{"formula": "amorphous HfO2 surface bearing 6.7 OH groups per nm²", "case": "reaction O-H* + Hf(NMe2)4 → O-Hf(NMe2)3* + HNMe2 (Hf(NMe2)4 = tetrakis(dimethylamido)hafnium) at a full inhibitor layer of 1-hexyne (bound by BuCCH + OH* → C6H9* + H2O; 5.0 per nm²), slab cell with a surface area of 1.19 nm²", "xc": "optB88-vdW//r²SCAN+rVV10", "remark": "not checked against measurements; from a constrained structure, not a true saddle; one patch of a glass that a learned potential made", "ΔE‡ relative to the separated reactants [eV]": 4.65, "activation barrier from the adsorbed state [eV]": 5.71, "change in transition-state energy on inhibition, inhibited minus uninhibited, most favourable site on each surface [eV]": 6.66}
{"formula": "bare TiN(100) slab", "case": "reaction [C2H5S]* + MoCl5 → Cl* + [C2H5S]MoCl4* at a full inhibitor layer of diethyl disulfide (bound by Et2S2 → 2 C2H5S*; 2.8 per nm²), supercell area 1.78 nm², p_gas = 10 Pa", "xc": "transition-state theory on optB88-vdW//r²SCAN+rVV10", "remark": "not checked against measurements; from a constrained structure, not a true saddle; its electronic state is in doubt; the adsorbed precursor is ionized, so this holds only at about one per cell; the top may be a constrained point on the way into the layer; with estimated vibrations", "common logarithm of the forward reaction rate coefficient (per second, from the adsorbed state) at 400 °C": 6.5}